Computed values

Crystal & System & Method & Remark & Stable charge state across the a-InGa$_3$Zn$_2$O$_8$ band gap [e] \\
\hline
hydrogen interstitial close to the amorphous HfO$_2$/amorphous InGa$_3$Zn$_2$O$_8$ interface & 0.9 Å into the amorphous InGa3Zn2O8 from interface 1, bonded to 1 O at charge +1, bonded to 1 O at charge -1 & HSE06 & one site in one model; shallow levels aren't counted & 1 \\
hydrogen interstitial close to the amorphous Al$_2$O$_3$/amorphous InGa$_3$Zn$_2$O$_8$ interface & 0.1 Å into the amorphous InGa3Zn2O8 from interface 2, bonded to 1 O at charge +1, bonded to 1 Ga + 1 In at charge -1 & HISS & one site in one model; shallow levels aren't counted; includes a wider rearrangement of the stack & 1 \\